{"compound": "4H-carborundum", "system": "Al–B complex (Al_Si–B_C), 4H polytype, charge 0, on the C site with 4 Si at 1.89 Å and the Si site with 4 C at 1.89 to 1.90 Å, atom: Al with 3 C at 1.94 Å and 1 B at 2.30 Å, part of the defect", "method": "PBEsol ΔSCF on r²SCAN geometries", "remark": "such values missed their lab check, which had only other elements", "Al 2p XPS chemical shift vs. Al on the Si site (q = -1) [eV]": 0.95}
{"compound": "wurtzite AlN", "space_group": "P63mc", "system": "Sc on Al's site next to interstitial N, charge -1, atom: Al with 5 N at 1.88 to 1.93 Å, 1.9 Å from the defect", "method": "PBEsol ΔSCF on r²SCAN geometries", "remark": "such values missed their lab check, which had only other elements", "Al 2p core-level shift relative to the perfect crystal [eV]": -0.82}
{"compound": "α-aluminum(III) oxide", "system": "La–vacancy complex (La_Al–V_Al), charge -3, atom: Al with 6 O at 1.84 to 1.98 Å, 2.4 Å from the defect", "method": "HSE06 ΔSCF on r²SCAN geometries", "remark": "such values missed their lab check, which had only other elements", "Al 2p core-level shift relative to the perfect crystal [eV]": -1.55}
{"compound": "zinc-blende AlAs", "space_group": "F-43m", "system": "C on As's site next to Te on As's site, charge 0, atom: Al with 1 C at 1.99 Å, 2 As at 2.50 Å and 1 Te at 2.77 Å, 2.0 Å from the defect", "method": "r²SCAN ΔSCF", "remark": "such values missed their lab check, which had only other elements; one k-point can split like atoms by about 0.3 eV", "Al 2p core-level shift relative to the perfect crystal [eV]": 0.27, "initial-state contribution to the Al 2p core-level shift relative to the perfect crystal [eV]": 0.15, "core-hole screening component of the aluminum 2p XPS chemical shift vs. the defect-free crystal [eV]": 0.12}
{"compound": "a-Al₂O₃ on (2̄01)-oriented β-Ga₂O₃", "system": "Al atom (bonded to 4 O at 1.75 to 1.87 Å; 2.4 Å from the defect's centre; 0.1 Å into the amorphous Al2O3 from the interface) at an O vacancy with added H (charge +3; 1.6 Å into the amorphous Al2O3 from the interface) in a stack", "method": "r²SCAN ΔSCF on HSE06 geometries", "remark": "atoms' shifts narrowly missed their lab check; one small model of the interface; the glass has partly ordered; includes a wider rearrangement of the stack; atoms move off their sites; the passivant doesn't stay bonded at the defect; the frozen core made Al's shifts 12% off in test molecules", "E_B − ⟨E_B⟩ for Al 2p (average taken inside the amorphous Al₂O₃ without the defect) [eV]": 0.84}
{"compound": "bilayer of a-Al₂O₃ on top of a-SiO₂", "system": "Al atom (bonded to 3 O at 1.67 to 1.78 Å and 1 F at 1.76 Å; bonded to the added F; 1.2 Å into the amorphous Al2O3 from the interface) at an O vacancy with added 2 F (charge 0; 1.8 Å into the amorphous Al2O3 from the interface) in a stack", "method": "r²SCAN ΔSCF on HSE06 geometries", "remark": "atoms' shifts narrowly missed their lab check; one small model of the interface; includes a wider rearrangement of the stack; the frozen core made Al's shifts 12% off in test molecules", "XPS binding-energy shift of Al 2p from the same atom's defect-free value [eV]": 0.57}
{"compound": "β-gallium sesquioxide", "system": "Al–Zn complex (Al_Ga–Zn_Ga), charge -1, on the Ga site with 6 O at 1.94 to 2.07 Å, atom: Al with 6 O at 1.84 to 2.03 Å, part of the defect", "method": "HSE06 ΔSCF on r²SCAN geometries", "remark": "such values missed their lab check, which had only other elements", "Al 2p XPS chemical shift vs. Al on the Ga site (q = 0) [eV]": -0.55}
{"compound": "Al₂O₃-covered Si(001)", "system": "Al atom (bonded to 4 O at 1.69 to 1.82 Å; 3.3 Å from the defect's centre; 2.7 Å into the amorphous Al2O3 from the interface) at a Si dangling bond (backed by two Si and one O) with P in place of the Si (charge 0; 0.5 Å into the Si from the interface) in a stack", "method": "HSE06 ΔSCF", "remark": "atoms' shifts narrowly missed their lab check; one small model of the interface; the frozen core made Al's shifts 12% off in test molecules", "XPS binding-energy shift of Al 2p from the same atom's defect-free value [eV]": -0.07}
{"compound": "4H-SiC(0001) with an overlayer of Al₂O₃", "system": "Al atom (bonded to 4 O at 1.80 to 1.98 Å and 1 Al at 2.71 Å; 1.5 Å from the defect's centre; 1.5 Å into the amorphous Al2O3 from the interface at the C face (000-1) of 4H-SiC) at an O vacancy (charge 0; 2.1 Å into the amorphous Al2O3 from the interface at the C face (000-1) of 4H-SiC) in a stack", "method": "PBEsol ΔSCF on HSE06 geometries", "remark": "atoms' shifts narrowly missed their lab check; one small model of the interface; the frozen core made Al's shifts 12% off in test molecules", "XPS binding-energy shift of Al 2p from the same atom's defect-free value [eV]": -0.80, "initial-state Al 2p binding energy shift relative to the same atom in the defect-free structure [eV]": -0.17, "final-state component of the Al 2p CLS vs. the same atom in the defect-free cell [eV]": -0.63}
{"compound": "monoclinic HfO2", "space_group": "P21/c", "system": "Al on Hf's site next to Ca on Hf's site, charge -3, atom: Al with 6 O at 1.82 to 2.17 Å, part of the defect", "method": "r²SCAN ΔSCF", "remark": "such values missed their lab check, which had only other elements", "Al 2p XPS chemical shift vs. Al on the Hf site (q = -1) [eV]": -0.68, "initial-state contribution to the Al 2p core-level shift relative to substitutional Al on the Hf site in charge state -1 [eV]": -0.70, "final-state screening term in ΔE_B(Al 2p) relative to Al_Hf(q = -1) [eV]": 0.02}
{"compound": "a-Al₂O₃ between two W(110) contacts (6.2 extra O/nm²)", "system": "Al atom (bonded to 4 O at 1.83 to 1.92 Å and 1 W at 3.22 Å; 2.0 Å from the defect's centre; 2.8 Å into the amorphous Al2O3 from the electrode's outer plane) at an O vacancy (1.4 Å outside the electrode's outer plane) in a stack", "method": "LAK ΔSCF on r²SCAN geometries", "remark": "atoms' shifts narrowly missed their lab check; one small model of the interface; the stack has a lower, rebuilt form; the frozen core made Al's shifts 12% off in test molecules", "XPS binding-energy shift of Al 2p from the same atom's defect-free value [eV]": -0.69}
{"compound": "cation-terminated In₀.₅Ga₀.₅As(001)/Al₂O₃ heterostructure", "system": "Al atom (bonded to 4 O at 1.75 to 1.80 Å; 2.0 Å from the defect's centre; 3.4 Å into the amorphous Al2O3 from the interface) at an O vacancy (charge +2; 1.7 Å into the amorphous Al2O3 from the interface) in a stack", "method": "r²SCAN ΔSCF on HSE06 geometries", "remark": "atoms' shifts narrowly missed their lab check; one small model of the interface; the alloy is an ordered stand-in; the frozen core made Al's shifts 12% off in test molecules", "XPS binding-energy shift of Al 2p from the same atom's defect-free value [eV]": 1.47}
{"compound": "bilayer of a-Al₂O₃ on top of a-InGaZn₄O₇", "system": "Al atom (bonded to 3 O at 1.72 to 1.82 Å and 1 N at 1.90 Å; bonded to the added N; 0.6 Å into the amorphous InGaZn4O7 from the interface) at an O vacancy with added N (charge -1; 0.9 Å into the amorphous InGaZn4O7 from the interface) in a stack", "method": "r²SCAN ΔSCF on HSE06 geometries", "remark": "atoms' shifts narrowly missed their lab check; one small model of the interface; the frozen core made Al's shifts 12% off in test molecules; includes this model's interface dipole", "E_B − ⟨E_B⟩ for Al 2p (average taken inside the amorphous Al₂O₃ without the defect) [eV]": -1.20}
{"compound": "Ti₃AlC(001)–amorphous HfO₂–Ti₃AlC(001) junction", "system": "Al atom (bonded to 1 O at 1.82 Å and 8 Ti at 2.70 to 3.16 Å; bonded to the added O; in the electrode's outer plane) at interstitial O (1.8 Å into the amorphous HfO2 from the electrode's outer plane) in a stack", "method": "r²SCAN ΔSCF", "remark": "atoms' shifts narrowly missed their lab check; one small model of the interface; the stack's own moments are left out; the frozen core made Al's shifts 12% off in test molecules", "Al 2p core-level shift relative to the mean binding energy inside the defect-free electrode [eV]": 0.51}
{"compound": "pseudomorphic Al₀.₂₅Ga₀.₇₅N layer on a GaN(0001) substrate", "system": "Al atom (bonded to 3 N at 1.81 to 1.82 Å; 2.4 Å from the defect's centre; 0.8 Å into the Al0.25Ga0.75N from the interface at the N face (000-1) of GaN) at an N vacancy (charge +3; 1.6 Å into the Al0.25Ga0.75N from the interface at the N face (000-1) of GaN) in a stack", "method": "PBEsol ΔSCF on HSE06 geometries", "remark": "atoms' shifts narrowly missed their lab check; one small model of the interface; the alloy is an ordered stand-in; a final state kept from drawing electrons into an empty level; the frozen core made Al's shifts 12% off in test molecules", "Al 2p XPS chemical shift relative to the average binding energy inside defect-free Al₀.₂₅Ga₀.₇₅N [eV]": 1.58, "initial-state Al 2p CLS vs. the mean line of the defect-free Al₀.₂₅Ga₀.₇₅N interior [eV]": 1.68, "final-state contribution to the Al 2p binding-energy shift relative to the mean line inside defect-free Al₀.₂₅Ga₀.₇₅N [eV]": -0.10}